r2SCAN gives Sr substituting for La (SrLa) in MgLa2 (No. 139) (site fraction 1/18) a lattice constant a of 4.037 Å, a lattice constant c of 12.46 Å, a mean distance from the doped site to its 14 nearest neighbours of 3.814 Å and a change in volume per atom of 1.522 %.

PBEsol predicts that CaNi4Si6 (No. 121) has a bulk modulus of 139 GPa.